First-principles data

With HSE, we obtain for N on O's site near the interface of amorphous Al2O3 on amorphous InGaZn4O7 (6.4 Å into the amorphous InGaZn4O7 from interface 1) (remark: one site in one model; a metastable level; the glass itself may hold the carrier; includes a wider rearrangement of the stack; this method missed its lab check) a thermodynamic transition level ε(+1/0) relative to the valence band maximum of amorphous InGaZn4O7 of 2.05 eV.

With TASK, we obtain for interstitial O near the interface of amorphous HfO2 on amorphous InGaZn4O7 (1.2 Å into the amorphous HfO2 from interface 1, bonded to 2 O at charge +2, bonded to 2 Hf + 1 Zn at charge -2) (remark: one site in one model; one charge is only metastable; the glass itself may hold the carrier; the defect moves or rebonds away from this site; the same calculation in HSE06 missed its lab check) a thermodynamic transition level ε(+1/0) relative to the valence band maximum of amorphous InGaZn4O7 of -0.28 eV.